DFT results

TlPb2LaS4 [P2/m]; HSE; calculated minimum vertical gap between the valence and conduction bands: 1.21 eV; calculated fundamental gap including spin–orbit effects: 0.74 eV; calculated SOC-corrected minimum direct gap: 0.80 eV